Task: estimate the GAM result for Mo$_4$Co$_3$ in P6/mmm.
Answer: bulk modulus 255 GPa

Q: What does HSE12 give for BaSrZnAl in R3m?
A: The density of states within about 0.2 eV of the Fermi level is 0.841 states/eV per atom and the mean Fermi velocity is 3.162 10⁵ m/s.

Q: What does MS-B86bl give for VH$_4$O$_2$ICl in Cm (remark: not the ground state; doubtful: it relaxed to a cell whose proportions differ from the given one's by over 8%)?
A: The volume is 18 Å³ per atom.

Task: estimate the rev-vdW-DF2 result for hafnium replacing tantalum (next to 4 Nb and 4 Ta) in Ta$_3$Nb$_2$ in I4/mmm (1 of 15 replaced).
Answer: density of states within about 0.4 eV of the Fermi level 1.402 states/eV per atom

Q: What does AM05 give for lead replacing indium (site 6 of 6) in In$_6$P$_2$AsSb$_3$ in Pmm2 (1 of 12 replaced) (remark: doubtful: it includes the strain energy of another functional's geometry)?
A: The substitution energy is 1.0 eV.

Task: estimate the PBEsol result for ZrCrNi$_4$ in F-43m (remark: not the ground state).
Answer: lattice constant a 6.702 Å

Task: estimate the r2SCAN result for VFe$_2$S$_4$ in Cm (remark: doubtful: a missing or small moment may come from starting with too little spin, or none).
Answer: mean distance from V to its 6 nearest neighbours 2.370 Å and mean distance from Fe to its 6 nearest neighbours 2.301 Å

Task: estimate the r2SCAN+SOC result for a neutral Ta vacancy (site 1 of 2) in Ta2Mo3CrC6 in P3m1 (48-atom cell, from the pure elements).
Answer: formation energy 4.4 eV